Calculated properties

formula  case  functional  remark  initial-state In 1s core-level shift (CLS) from the mean In binding energy in the defect-free film [eV]  initial-state indium 1s core-electron binding energy minus that of the same atom without the defect [eV]
reduced-density amorphous InGaZnO4 (ρ = 5.24 g cm⁻³)  In atom (bonded to 4 O; to 6 O without the defect; 2.53 Å from the defect) at an O vacancy (charge +2; the missing O was bonded to 2 In and 2 Zn; nearest metals Zn at 2.3 Å, In at 2.5 Å, Zn at 3.1 Å, Ga at 3.3 Å and In at 3.3 Å)  DFT-r2SCAN  not checked against measurements; a learned potential made the glass; without the cell's charged background, about 0.2 eV higher per unit of positive charge; with the core hole its sign may differ  0.49  0.37